DFT results

RPBE predicts that a Pd adatom on Al(100) (remark: the same calculation in r2SCAN+rVV10 missed its lab check on metal adatoms; the adatom is partly embedded, or the surface buckles under it) has an adatom adsorption energy, E$_{ads}$ = E(slab+atom) − E(slab) − E(atom) of -4.404 eV.
r2SCAN+rVV10 predicts that a single W adatom on Mo(110) with Mn in a quarter of its top layer (remark: this method missed its lab check on metal adatoms; the added element's arrangement is assumed) has an adatom adsorption energy, E$_{ads}$ = E(slab+atom) − E(slab) − E(atom) of -6.160 eV.